Computed values

Compound & Method & Shortest C–Ir bond length between adsorbate and surface [Å] & Longest C–C bond in the adsorbed species [Å] & r(C–H) within the adsorbate [Å] \\
\hline
CCHCHCHCC/Ir(100) adsorption system & rev-vdW-DF2 & 2.02 & 1.51 & 1.10 \\